First-principles data

* CuTiB (#63): HSE06 N(E) within ~0.2 eV of E_F 0.261 states/eV per atom
* IrCoLuGe2 (#119), (001) biaxial strain, ε = -0.75%: HSE06 N(E) within ~0.2 eV of E_F 0.223 states/eV per atom, energy relative to the unstrained structure 1.652 meV atom⁻¹, average in-plane stress (σ_xx + σ_yy)/2 (tensile > 0) -2.159 GPa
* In2Co3W (#123): LDA N(E) within ~0.2 eV of E_F 0.928 states/eV per atom
* GeCdSn2SbAs3 (#8): r2SCAN+rVV10 N(E) within ~0.2 eV of E_F 0.212 states/eV per atom
* Hf2Ru3Ni (R-3m): LAK N(E) within ~0.2 eV of E_F 1.065 states/eV per atom
* LaFe2Ge2 (I4/mmm): PBEsol N(E) within ~0.2 eV of E_F 0.841 states/eV per atom
* CuPdRhSc (#47): PBEsol N(E) within ~0.2 eV of E_F 0.551 states/eV per atom, mean Fermi speed 4.116 10⁵ m/s, polycrystalline shear modulus in the Voigt-Reuss-Hill approximation 70.48 GPa, VRH-averaged elastic modulus E 185.7 GPa, Drude ħω_p (rms average over x, y and z) 4.526 eV, directionally averaged resistivity–mean free path product 11.83 10⁻¹⁶ Ω m²
* Ni2Pt2V (#12): PBEsol N(E) within ~0.2 eV of E_F 1.336 states/eV per atom
* SrAuNiZn (R3m): r2SCAN N(E) within ~0.2 eV of E_F 0.550 states/eV per atom, mean Fermi speed 4.852 10⁵ m/s, Drude ħω_p (rms average over x, y and z) 4.414 eV, ħω_p,ab 5.136 eV, ω_p ∥ c 2.389 eV, directionally averaged resistivity–mean free path product 14.49 10⁻¹⁶ Ω m²
* AgPdZrMg (#216): optB86b-vdW N(E) within ~0.2 eV of E_F 0.797 states/eV per atom, mean Fermi speed 3.942 10⁵ m/s
* Al4Ni (#166): PBEsol+SOC N(E) within ~0.2 eV of E_F 0.373 states/eV per atom
* BaGaSi (Pmmm): rVV10 N(E) within ~0.2 eV of E_F 0.496 states/eV per atom